Simulation summary

Calculations on Ag<sub>4</sub>Zn<sub>3</sub> in P6/mmm, #191 with PET-MAD-S 1.6 (machine-learned potential) yield a shear modulus (Hill average) of 21.25 GPa, a Young's modulus (Hill average) of 58.68 GPa, an elastic constant C11 of 138.1 GPa, an elastic constant C12 of 62.26 GPa, an elastic constant C13 of 43.88 GPa and an elastic constant C33 of 163.1 GPa.
With PET-MAD-S 1.6 (machine-learned potential), we obtain for Y2Au2Hg3 in C2/m a shear modulus (Hill average) of 17.21 GPa, a Young's modulus (Hill average) of 47.74 GPa, a highest zone-centre vibration of the computed cell of 143.3 cm⁻¹, a Poisson's ratio (Hill average) of 0.387, a longitudinal speed of sound in a polycrystal of 2.768 km/s and a transverse speed of sound in a polycrystal of 1.188 km/s.
With r2SCAN meta-GGA, we obtain for Ag<sub>2</sub>ZnSnS<sub>4</sub> in I-42m, #121 a shear modulus (Hill average) of 16.09 GPa, a Young's modulus (Hill average) of 44.44 GPa, an elastic constant C11 of 72.28 GPa, an elastic constant C12 of 55.56 GPa, an elastic constant C13 of 54.56 GPa and an elastic constant C33 of 87.77 GPa.
Calculations on YWN2 in Pnma with MACE-MPA-0 (machine-learned potential) yield a shear modulus (Hill average) of 113.3 GPa, a Young's modulus (Hill average) of 290.6 GPa, a Poisson's ratio (Hill average) of 0.282, a longitudinal speed of sound in a polycrystal of 6.036 km/s, a transverse speed of sound in a polycrystal of 3.324 km/s and an elastic Debye temperature of 479.4 K.
Calculations on Ba<sub>6</sub>SnGeO<sub>2</sub> in Fm-3m, #225 with MACE-MPA-0 (machine-learned potential) yield a shear modulus (Hill average) of 23.36 GPa, a Young's modulus (Hill average) of 59.01 GPa, a highest zone-centre vibration of the computed cell of 272.5 cm⁻¹, a Poisson's ratio (Hill average) of 0.263, a longitudinal speed of sound in a polycrystal of 3.676 km/s and a transverse speed of sound in a polycrystal of 2.084 km/s.
Calculations on KRbAg<sub>2</sub>O<sub>4</sub> in Amm2, #38 with MACE-MPA-0 (machine-learned potential) yield a shear modulus (Hill average) of 14.33 GPa, a Young's modulus (Hill average) of 37.28 GPa, a highest zone-centre vibration of the computed cell of 528.0 cm⁻¹, an energy of mixing from RbAgO2 and KAgO2 in the Cmcm structure of 1.939 meV/atom, a Poisson's ratio (Hill average) of 0.301 and a longitudinal speed of sound in a polycrystal of 3.566 km/s.
Calculations on TiNb<sub>3</sub>Ga<sub>2</sub> in Cmmm, #65 with PET-OMAD-S (machine-learned potential) yield a shear modulus (Hill average) of 51.28 GPa, a Young's modulus (Hill average) of 137.3 GPa, a Poisson's ratio (Hill average) of 0.339, a longitudinal speed of sound in a polycrystal of 5.161 km/s, a transverse speed of sound in a polycrystal of 2.550 km/s and an elastic Debye temperature of 335.7 K.
Calculations on ZrTeHI in R3m with rVV10 yield a shear modulus (Hill average) of 21.71 GPa, a Young's modulus (Hill average) of 54.67 GPa, an elastic constant C11 of 112.5 GPa, an elastic constant C12 of 31.88 GPa and an elastic constant C13 of 11.71 GPa.
Calculations on Ga<sub>4</sub>SnSb<sub>2</sub>S in Fmm2, #42 with r2SCAN meta-GGA yield a shear modulus (Hill average) of 29.19 GPa, a Young's modulus (Hill average) of 73.22 GPa, a highest zone-centre vibration of the computed cell of 247.4 cm⁻¹, a Poisson's ratio (Hill average) of 0.254, a longitudinal speed of sound in a polycrystal of 4.139 km/s and a transverse speed of sound in a polycrystal of 2.377 km/s.
Calculations on SrRuPb<sub>2</sub>O<sub>6</sub> in P2<sub>1</sub>/c, #14 with SevenNet-l3i5 (machine-learned potential) yield a shear modulus (Hill average) of 29.35 GPa, a Young's modulus (Hill average) of 77.73 GPa, a Poisson's ratio (Hill average) of 0.324, a longitudinal speed of sound in a polycrystal of 3.870 km/s, a transverse speed of sound in a polycrystal of 1.974 km/s and an elastic Debye temperature of 264.6 K.
Calculations on InGaS<sub>2</sub> in Cm, #8 with PET-OMat-S+D3(BJ) (machine-learned potential) (remark: doubtful: it relaxed to a cell whose proportions differ from the given one's by over 8%) yield a shear modulus (Hill average) of 19.64 GPa, a Young's modulus (Hill average) of 48.74 GPa and a Poisson's ratio (Hill average) of 0.241.
Calculations on BaLa<sub>2</sub>SnO<sub>6</sub> in P2<sub>1</sub>/c, #14 with SevenNet-0 (machine-learned potential) yield a shear modulus (Hill average) of 40.83 GPa, a Young's modulus (Hill average) of 106.9 GPa, a Poisson's ratio (Hill average) of 0.309, a longitudinal speed of sound in a polycrystal of 4.889 km/s, a transverse speed of sound in a polycrystal of 2.571 km/s and an elastic Debye temperature of 333.3 K.
Calculations on Pd<sub>2</sub>Ag<sub>7</sub> in P-62m, #189 with EAM (force field) yield a shear modulus (Hill average) of 29.50 GPa, a Young's modulus (Hill average) of 81.15 GPa, an elastic constant C11 of 159.3 GPa, an elastic constant C12 of 88.84 GPa, an elastic constant C13 of 72.79 GPa and an elastic constant C33 of 189.7 GPa.
Calculations on InAl<sub>6</sub>Sb<sub>7</sub> in R3m, #160 with DFT (PBEsol) yield a shear modulus (Hill average) of 27.66 GPa, a Young's modulus (Hill average) of 70.49 GPa, an elastic constant C11 of 93.85 GPa and an elastic constant C12 of 33.78 GPa.
Calculations on Ti<sub>2</sub>Pt<sub>2</sub>InBi in I-42d, #122 with MACE-MPA-0+D3(BJ) (machine-learned potential) yield a shear modulus (Hill average) of 37.70 GPa, a Young's modulus (Hill average) of 103.2 GPa, an elastic constant C11 of 168.1 GPa, an elastic constant C12 of 113.3 GPa, an elastic constant C13 of 110.8 GPa and an elastic constant C33 of 176.0 GPa.
Calculations on Rh3Sn4 in R-3m with SevenNet-l3i5 (machine-learned potential) yield a shear modulus (Hill average) of 21.76 GPa, a Young's modulus (Hill average) of 61.31 GPa, an elastic constant C11 of 129.0 GPa, an elastic constant C12 of 106.6 GPa, an elastic constant C13 of 97.35 GPa and an elastic constant C33 of 149.4 GPa.
With PET-MAD-S 1.6 (machine-learned potential), we obtain for Pd<sub>8</sub>Au<sub>2</sub>Te in C2/m, #12 a shear modulus (Hill average) of 34.28 GPa, a Young's modulus (Hill average) of 95.53 GPa, a Poisson's ratio (Hill average) of 0.393, a longitudinal speed of sound in a polycrystal of 3.876 km/s, a transverse speed of sound in a polycrystal of 1.625 km/s and an elastic Debye temperature of 217.3 K.
Calculations on LaCuHf<sub>2</sub>N<sub>4</sub> in Cmcm, #63 with PET-OMAD-S (machine-learned potential) yield a shear modulus (Hill average) of 100.5 GPa, a Young's modulus (Hill average) of 255.3 GPa, a Poisson's ratio (Hill average) of 0.270, a longitudinal speed of sound in a polycrystal of 5.572 km/s, a transverse speed of sound in a polycrystal of 3.130 km/s and an elastic Debye temperature of 447.4 K.
With DFT (PBEsol), we obtain for MgPb<sub>3</sub>S<sub>2</sub>Se<sub>2</sub> in R3m, #160 a shear modulus (Hill average) of 29.75 GPa, a Young's modulus (Hill average) of 76.50 GPa, an elastic constant C11 of 92.36 GPa, an elastic constant C12 of 38.56 GPa and an elastic constant C13 of 45.86 GPa.
With PET-MAD-S 1.6 (machine-learned potential), we obtain for Ga<sub>2</sub>Al<sub>3</sub>PAs<sub>4</sub> in R3m, #160 a shear modulus (Hill average) of 41.39 GPa, a Young's modulus (Hill average) of 103.4 GPa, an elastic constant C11 of 131.4 GPa, an elastic constant C12 of 40.93 GPa, an elastic constant C13 of 32.69 GPa and an elastic constant C33 of 141.4 GPa.
With rVV10, we obtain for Na<sub>2</sub>PdCl<sub>6</sub> in R-3, #148 a shear modulus (Hill average) of 9.78 GPa, a Young's modulus (Hill average) of 25.50 GPa, an elastic constant C11 of 40.24 GPa, an elastic constant C12 of 16.95 GPa and an elastic constant C13 of 14.70 GPa.
Calculations on Ga<sub>2</sub>AlAs<sub>3</sub> in P31m, #157 with PET-MAD-S 1.6 (machine-learned potential) yield a shear modulus (Hill average) of 40.02 GPa, a Young's modulus (Hill average) of 100.0 GPa, an elastic constant C11 of 125.6 GPa, an elastic constant C12 of 44.01 GPa, an elastic constant C13 of 28.52 GPa and an elastic constant C33 of 145.7 GPa.
With MACE-MPA-0 (machine-learned potential), we obtain for BaGa<sub>3</sub>Al in I4mm, #107 a shear modulus (Hill average) of 28.58 GPa, a Young's modulus (Hill average) of 71.57 GPa, an elastic constant C11 of 78.57 GPa, an elastic constant C12 of 29.66 GPa, an elastic constant C13 of 36.31 GPa and an elastic constant C33 of 71.61 GPa.
With DFT (PBEsol), we obtain for SrCaSb in I4/mmm a shear modulus (Hill average) of 25.71 GPa, a Young's modulus (Hill average) of 61.75 GPa, an elastic constant C11 of 62.32 GPa, an elastic constant C12 of 19.91 GPa, an elastic constant C13 of 15.60 GPa and an elastic constant C33 of 84.66 GPa.
With SevenNet-l3i5 (machine-learned potential), we obtain for CuZnO2 in P3m1 a shear modulus (Hill average) of 14.93 GPa, a Young's modulus (Hill average) of 42.83 GPa, an elastic constant C11 of 155.1 GPa, an elastic constant C12 of 132.6 GPa, an elastic constant C13 of 89.42 GPa and an elastic constant C33 of 108.2 GPa.
With PET-OMAD-S (machine-learned potential), we obtain for Sn<sub>3</sub>Te<sub>2</sub>S<sub>2</sub> in C2/m, #12 a shear modulus (Hill average) of 16.16 GPa, a Young's modulus (Hill average) of 41.20 GPa, a Poisson's ratio (Hill average) of 0.275, a longitudinal speed of sound in a polycrystal of 3.018 km/s, a transverse speed of sound in a polycrystal of 1.682 km/s and an elastic Debye temperature of 183.5 K.
With SevenNet-0 (machine-learned potential), we obtain for VMn<sub>2</sub>Al<sub>5</sub> in I4/mmm, #139 (remark: doubtful: it relaxed to a cell whose proportions differ from the given one's by over 8%) a shear modulus (Hill average) of 26.21 GPa, a Young's modulus (Hill average) of 73.18 GPa, an elastic constant C11 of 147.9 GPa, an elastic constant C12 of 88.91 GPa, an elastic constant C13 of 113.6 GPa and an elastic constant C33 of 126.3 GPa.
With MACE-MPA-0 (machine-learned potential), we obtain for Ni<sub>7</sub>PdCu<sub>2</sub>Ag<sub>2</sub> in P1, #1 a shear modulus (Hill average) of 56.32 GPa, a Young's modulus (Hill average) of 150.0 GPa, a highest zone-centre vibration of the computed cell of 237.7 cm⁻¹, an energy of mixing from Pd4CuAg and Ni4CuAg in the C2/m structure of 10.58 meV/atom, a Poisson's ratio (Hill average) of 0.332 and a longitudinal speed of sound in a polycrystal of 4.875 km/s.
With DFT (PBEsol), we obtain for BaSr<sub>3</sub>Pt<sub>4</sub>Te<sub>4</sub> in C2/m, #12 a shear modulus (Hill average) of 27.63 GPa, a Young's modulus (Hill average) of 72.86 GPa, a highest zone-centre vibration of the computed cell of 175.6 cm⁻¹, an energy of mixing from BaPtTe and SrPtTe in the P63/mmc structure of 3.780 meV/atom, a Poisson's ratio (Hill average) of 0.319 and a longitudinal speed of sound in a polycrystal of 3.419 km/s.
Calculations on RuRh3Co2 in P3m1 with MACE-MPA-0 (machine-learned potential) yield a shear modulus (Hill average) of 121.5 GPa, a Young's modulus (Hill average) of 314.2 GPa, an elastic constant C11 of 466.0 GPa, an elastic constant C12 of 183.9 GPa, an elastic constant C13 of 141.4 GPa and an elastic constant C33 of 416.1 GPa.
Calculations on V<sub>4</sub>Mo<sub>5</sub> in C2/m, #12 with MACE-MPA-0 (machine-learned potential) yield a shear modulus (Hill average) of 88.71 GPa, a Young's modulus (Hill average) of 240.3 GPa, a Poisson's ratio (Hill average) of 0.355, a longitudinal speed of sound in a polycrystal of 6.789 km/s, a transverse speed of sound in a polycrystal of 3.222 km/s and an elastic Debye temperature of 440.0 K.
Calculations on Sc<sub>2</sub>Ti<sub>2</sub>Ni<sub>7</sub>Pd<sub>5</sub> in I-42m, #121 with MACE-MPA-0 (machine-learned potential) yield a shear modulus (Hill average) of 72.61 GPa, a Young's modulus (Hill average) of 189.3 GPa, a highest zone-centre vibration of the computed cell of 249.5 cm⁻¹, an energy of mixing from ScTiPd6 and ScTiNi6 in the P4/mmm structure of 56.58 meV/atom, a Poisson's ratio (Hill average) of 0.303 and a longitudinal speed of sound in a polycrystal of 5.500 km/s.